Computed values

* Te2AsPCl2 (space group Cm): HSE06+D3(BJ) mean atomic volume 25 Å³/atom